According to binary-encounter-Bethe (BEB) theory on Hartree-Fock orbitals with an ωB97M-V threshold, gaseous Si(NHMe) (name: (methylamido)silicon) (remark: not checked against measurements) has a Maxwellian electron-impact ionization rate coefficient at Te = 2 eV of 1.2e-15 m³/s, a Maxwellian electron-impact ionization rate coefficient at Te = 3 eV of 5.5e-15 m³/s, a Maxwellian electron-impact ionization rate coefficient at Te = 5 eV of 2.2e-14 m³/s and a Maxwellian electron-impact ionization rate coefficient at Te = 10 eV of 8.3e-14 m³/s. At the r2SCAN molecular dynamics level, one impact of a neutral 15 eV He atom on bare W(100) (incident along the normal, on a line that passes 0.35 Å from W 1.5 Å below the top and 1.87 Å from W 3.1 Å below the top, slab at 0 K, depths below the host's highest atom, negative above it) (remark: one trajectory, not a mean) shows a substrate kinetic energy Ek at 17.8 fs of 0.86 eV, a substrate kinetic energy Ek at 24.7 fs of 1.38 eV, a substrate kinetic energy Ek at 27.4 fs of 1.35 eV, a substrate kinetic energy Ek at 30 fs of 1.29 eV, a substrate kinetic energy Ek at 35.1 fs of 1.14 eV and a substrate kinetic energy Ek at 75.3 fs of 0.33 eV. According to optB88-vdW//rev-vdW-DF2, BO adsorbed on Al-terminated γ-TiAl(110) (remark: the same calculation in rev-vdW-DF2 missed its lab check) has a formation energy taking BH3(g), H2O(g) and H2(g) as reference states of -2.20 eV. At the r2SCAN+rVV10 level, a 6-atom molybdenum nucleus on the graphene surface (lowest flat-lying form) shows a shortest intracluster Mo–Mo distance of 2.14 Å, a nearest-neighbor distance to a surface C atom of 2.18 Å, a cluster net charge from Bader analysis of 2.12 e, a Hirshfeld-partitioned net spin moment on the supported cluster of 0.4 μ_B and an adhesion energy from a single-point free-cluster reference at the supported geometry (positive if bound) of 2.71 eV. According to r2SCAN+rVV10//rev-vdW-DF2, splitting of chemisorbed CH3CH into adsorbed CH3C and a hydrogen adatom on Si-terminated NbSi2(10-12) (remark: the same calculation in rev-vdW-DF2 missed its lab check) has an Ea from the adsorbed reactant of 0.57 eV. At the PBE0-D3(BJ)//ωB97X-D3(BJ) level, gaseous FeOCl2 (name: dichlorooxoiron) (remark: not checked against measurements) shows a vertical ionization potential of 10.77 eV, an AIE (cation rearranges) of 10.00 eV, an electron affinity (vertical) of 3.43 eV, an EA_ad of 4.01 eV and an anion VDE of 4.36 eV. At the ωB97M-V//ωB97X-D3(BJ) level, the gas-phase dissociation ZnEt(SMe)⁻ → Zn(SMe) + C2H5⁻ (remark: not checked against measurements) shows a dissociation energy at 0 K of 3.09 eV. According to PBEsol ΔSCF on r2SCAN geometries, a selenium dopant on an oxygen site in cubic indium oxide (charge +2, atom: In with 4 O at 2.06 to 2.14 Å and 1 Se at 2.45 Å, 2.4 Å from the defect) (remark: such values missed their lab check, which had only other elements) has an In 3d XPS chemical shift vs. the equivalent site in the defect-free crystal of 0.97 eV and an In 3d XPS chemical shift vs. the mean of all indium sites in the defect-free crystal of 0.98 eV. At the RPBE on rescaled rev-vdW-DF2 geometries level, subsurface interstitial N under the Ir(100) surface (1.7 N atoms/nm², most stable site up to 2.15 Å deep) (remark: the same calculation in rev-vdW-DF2 missed its lab check on pure metals; the real surface reconstructs, unlike this one) shows a N absorption energy E_abs referenced to gas-phase NH3 − 3/2 H2 (negative values are exothermic) of 3.29 eV and a relative energy vs. surface N of 2.21 eV. According to DFT-PBEsol, wurtzite AlN co-doped with Be (12.5% of cation sites) and Si (12.5% of cation sites) (stress-free, one quasi-random Al36Be6Si6N48 cell) has a longitudinal sound velocity v33^D of 10.71 km s⁻¹. At the DD-PBE0 on HSE06 geometries level, nitrogen on the gallium site in alpha-gallium nitride (charge +3, spin 1/2, about Cs symmetry, nucleus: Ga with 4 N at 1.93 to 1.97 Å, 4.96 Å from the atom with the most spin) (remark: rough, as it's sensitive to the k-mesh; the isotropic part lacks core polarization) shows an A_iso(⁶⁹Ga) of -4.25 MHz and a ⁶⁹Ga anisotropic hyperfine parameter b (A∥ = a + 2b) of 0.42 MHz. At the r2SCAN+rVV10 level, the reaction H* + H* → H2(g) (recombinative desorption) at neighbouring atoms of two dimers in one row (Si-H and Si-H) on H-covered Si(001)-2×1, with one Sb atom in the nearest like top site that isn't bonded to the site (no H on Sb, 2.36 nm² cell) (remark: this method missed its lab check on barriers) shows a reaction barrier of 2.34 eV, a ΔE‡_rev (adsorbed products) of 0.06 eV and an energetic span δE, max(Ej − Ei) with state j after state i, desorption included of 2.34 eV. According to DFT-HSE06, tetragonal CaRu2Ge2 (I4/mmm) (r2SCAN structure) has a ρ₀λ product along a (constant mean free path approximation) of 23.9 ×10⁻¹⁶ Ω m², a c-axis ρ₀λ figure of merit in the constant-mean-free-path approximation of 43.9 ×10⁻¹⁶ Ω m² and a resistivity-mean free path product ρλ in the constant-λ approximation (from the orientationally averaged conductivity) of 28.2 ×10⁻¹⁶ Ω m². According to DFT-r2SCAN, the N_O defect in melt-quenched amorphous InGaZnO4 (quench rate: 3 K/ps) (at an O site originally bonded to Ga at 1.85 Å, Zn at 1.96 Å, In at 2.16 Å, In at 2.38 Å, Fermi level at the conduction band minimum, against ½N2 and ½O2) (remark: a learned potential made the glass; not checked against measurements, and a related check on crystals missed; a single hole may be bound too weakly; one site in one model) has an energy required to form the defect in charge state 0 of 4.70 eV. According to DFT-HSE06, the hydrogen–hydrogen complex (H_i–H_i) in monoclinic hafnium oxide (in its lowest form at each charge) (remark: not checked against measurements) has a lowest eigenvalue of the elastic dipole tensor in charge state 0 (positive for lattice expansion) of 3.3 eV, a second-largest principal component of the elastic dipole tensor for charge state 0 (positive if the defect expands the lattice) of 3.7 eV and a P1 in the 0 charge state (elastic dipole principal values ordered P1 ≥ P2 ≥ P3, positive for dilatation of the crystal) of 7.4 eV. According to DFT-r2SCAN, an O atom (bonded to 2 In and 2 Ga; 3.35 Å from the defect) at an O vacancy (charge +2; the missing O was bonded to 2 In and 2 Ga; nearest metals Ga at 2.2 Å, In at 2.3 Å, In at 2.5 Å, Ga at 2.8 Å and Zn at 3.3 Å) in amorphous mixed oxide of indium, gallium and zinc in the atomic proportions 4:1:1 (remark: such values missed their lab check; a learned potential made the glass; includes a lasting rearrangement of the glass) has a ¹⁷O quadrupolar coupling constant C_Q of 3.87 MHz and an EFG asymmetry parameter η of 0.56. According to r2SCAN on r2SCAN+rVV10 geometries, a surface Si atom (bonded to 2 H and 2 Si; 0.1 Å above the adsorbate-free surface's top heavy atom) beside reacted AlHMe2 (inserted into a surface Si-Si bond) on silicon (100) surface in the 2×1 reconstruction with one hydrogen atom bonded to each dimer atom (coverage 0.85 per nm²) (remark: other products may be lower) has a ground-state Bader charge of Si of 1.00 e and a Si Bader charge (core-hole state, incl. hole charge) of 0.02 e. According to DFT-r2SCAN, Al0.75Sc0.25N in the flat-layer P6_3/mmc-type hexagonal structure (planarity imposed), 8.33% of cation sites occupied by Lu (stress-free, one quasi-random Al32Sc12Lu4N48 cell) (remark: not checked against measurements) has a unit-cell parameter a of 3.449 Å and a unit-cell parameter c of 4.327 Å. At the RPBE//rev-vdW-DF2 level, the reaction CH2CH* + O* → CH2C* + OH* on Rh(211) (remark: not checked against measurements) shows an energy of reaction with all species adsorbed separately of -0.23 eV. According to rev-vdW-DF2, the reaction Ti(C6H6)* → Ti(cyclo[CCHCHCHCHCH])* + H* on N/Ti-terminated TiN(100) has a length of the breaking C-H bond in the transition state of 1.68 Å, an absolute value of the transition-state imaginary frequency, frozen slab of 1205 cm⁻¹, a q_Bader(ads) at the TS of 0.33 e and a ZPE difference between transition state and initial state of -0.15 eV. At the DFT-r2SCAN level, a regular C-C bond with added H near the interface of SiO2 on the polar faces of 4H-SiC (model 4) (1.1 Å into the 4H-SiC from interface 1, the Si face, (0001), of 4H-SiC against SiO2) (remark: one site in one model; the defect moves or rebonds away from this site; not checked against measurements) shows a binding energy (positive if bound) relative to interstitial H 7.2 Å into the 4H-SiC (Fermi level at the CBM of 4H-SiC) of 1.17 eV. According to rev-vdW-DF2//r2SCAN+rVV10, the reaction 2 N (adatoms) → N2(g) (desorption of a group V dimer) at two adatoms in neighbouring hollows (bare N and bare N) on clean InN(0001) with N adatoms (not counting the cost of moving one adatom there from the 2×2 pattern, 1.30 nm² cell) (remark: not checked against measurements; a spin crossing wasn't calculated) has a reaction barrier of 1.66 eV and a ΔE‡_rev (adsorbed products) of 4.68 eV. At the transition-state theory on RPBE with PBEsol's prefactor level, a single Mo adatom on Al-substituted Ru(0001) (Al in 1/4 of the top layer) (remark: not checked against measurements; the added element's arrangement is assumed) shows a hopping rate per path in the easiest direction at 25 °C of 1.2e-09 s⁻¹, a hopping rate per path in the easiest direction at 100 °C of 2.5e-05 s⁻¹, a hopping rate per path in the easiest direction at 250 °C of 2.0 s⁻¹ and a hopping rate per path in the easiest direction at 400 °C of 1100 s⁻¹. According to optB88-vdW//rev-vdW-DF2, the elementary step CF2O* + * → CF2* + O* on Cu(111) (remark: the same calculation in rev-vdW-DF2 missed its lab check) has an Ea from the adsorbed reactant of 1.50 eV and an ETS relative to the gas-phase reactant of 1.27 eV.